Simulation summary

| Formula | Symmetry | Case | Functional | Remark | Result |
|---|---|---|---|---|---|
| ramsdellite manganese(IV) oxide (100) surface | - | 9.0 Å film | PBE+U | not the ground state | magnetic moment 1.00 μB per atom |
| SnGe2O6 | C2/c | - | PBEsol | - | theoretical widest gap near the Fermi level 2.249 eV; theoretical gap between filled and empty levels 2.249 eV |
| tetragonal Cu6CoPt | P4/mmm | - | PBE | doubtful | density of states within about 0.4 eV of the Fermi level 0.733 states/eV per atom; spin polarisation near the Fermi level -52.89 % |
| orthorhombic ordered In0.4Ga0.6P (100) surface | Imm2 | 6.0 Å film | PBE | - | mean distance to the nearest neighbour 2.403 Å; distance between the film's outermost nuclei 4.656 Å; shortest distance between two atoms 2.338 Å |